(010)-oriented monoclinic indium pyrosilicate surface (#12), In termination above 2 O, from the bulk band edges by HSE => VBM depth below vacuum 7.83 eV
Ga2SbAs (I-42d), (101) surface, ending in half a plane of Ga over Sb, from the bulk band edges by HSE => VBM depth below vacuum 4.97 eV
(101̄4)-oriented calcite-type scandium orthoborate surface, O termination above ScBO, from the bulk band edges by HSE => VBM depth below vacuum 8.43 eV
(112̄0)-oriented hexagonal ordered Ba₀.₅Sr₀.₅As surface (#189), Sr termination above 2 Sr, from the bulk band edges by HSE => VBM depth below vacuum 2.35 eV
Ba2NbF8 (Cm), (130) surface, ending in F over 2 F, from the bulk band edges by HSE => VBM depth below vacuum 6.18 eV
Ba2YAlO5 (P21/c), (10-1) surface, ending in half a plane of Ba over Ba, O, O, YO2, Al2O2, YO2, O, O, Ba and 2 Ba, from the bulk band edges by HSE => VBM depth below vacuum 3.99 eV
(001)-oriented triclinic NbSbF₁₀ surface (#2), F termination above F and F, from the bulk band edges by HSE => VBM depth below vacuum 11.92 eV
Cu2GaAlSe4 (I-4), (101) surface, ending in Cu over Se, Cu, Se and Al, from the bulk band edges by r²SCAN => VBM depth below vacuum 5.11 eV
(001)-oriented AlSiO₃(OH) phase Egg surface, O termination above SiH, from the bulk band edges by r²SCAN => VBM depth below vacuum 7.09 eV
(010)-oriented monoclinic Sr₂In₂O₅ surface (#12), Sr₂In₂O₅ termination above Sr₂In₂O₅, from the bulk band edges by HSE => VBM depth below vacuum 5.12 eV
(010)-oriented kyanite-type Al₂GeO₅ surface, Al₂O₄ termination above AlGe₂O₄, from the bulk band edges by r²SCAN => VBM depth below vacuum 7.40 eV
Pd3PtS4 (P42/m), (101) surface, ending in Pd over 2 S, from the bulk band edges by r²SCAN => VBM depth below vacuum 5.56 eV